{"compound": "chd* → cyclo[CH2CHCHCHCHCH]* + H* on Ru(0001) with 2.9 CH2CHCH2 nm⁻² preadsorbed", "system": "1.02 nm² cell, chd: 1,3-cyclohexadiene", "method": "rev-vdW-DF2", "TS C···H distance (bond cleavage) [Å]": 1.43, "ν‡ (magnitude of the imaginary frequency, fixed slab) [cm-1]": 720, "net Bader charge of the adsorbate at the transition state [e]": -0.48, "zero-point vibrational energy correction to the forward reaction barrier [eV]": -0.11}